BaTeI (space group Immm), (010)-oriented surface, slab thickness = 6.5 Å by SevenNet-0 (machine-learned potential) => surface energy 0.08 J/m²
rock-salt YSe (space group Fm-3m), (001) surface, 11.4 Å film by r²SCAN => surface energy 0.47 J/m²